## GeSiO4 (space group P-421m), on the lattice of SnSiO4
r2SCANh results
calculated direct band gap: 2.351 eV

## Zr2CaBaO6 (space group P4/mmm, tetragonal)
SCAN results
volume: 14 Å³/atom